{"compound": "Ru substituting for Ni at the (011) twin boundary in MnP-type NiSi", "system": "most stable site, one solute atom per 0.66 nm²", "method": "r²SCAN", "minimum Ru-Si distance from the solute [Å]": 2.28, "minimum Ru-Ni distance from the solute [Å]": 2.70, "Bader charge on the Ru solute atom [e]": -1.10, "atomic volume of the Ru solute (Voronoi) [Å3]": 12.1}